First-principles data

Calculations on Ni$_2$HfSi$_2$ (space group I4/mmm) with r2SCAN yield a ΔH$_f$ of -0.77 eV/atom.